{"formula": "fluorinated monoclinic HfO2(-111) with a surface F density of 18.3 × 10¹⁴ cm⁻²", "case": "surface Hf atom (bonded to 3 O and 4 F, and to C of the adsorbate; 2.2 Å below the adsorbate-free surface's top heavy atom) beside intact adsorbed AlEt3, surface coverage 0.76 nm⁻²", "xc": "r2SCAN ΔSCF on r2SCAN+rVV10 geometries", "remark": "its lab check passed, but had no case like this; the surface is metastable, as it has a lower form; partly dissociated, with a bond stretched by over 18%; a bond of the surface opens; less sure, as electrons probably drifted into a level that the hole pulls down; less sure for a transition metal in a compound", "core-level Hf 4f7/2 binding-energy shift (relative to the substrate's own line) [eV]": 0.48, "final-state (screening) part of the Hf 4f7/2 shift (relative to the substrate's own line) [eV]": -0.02}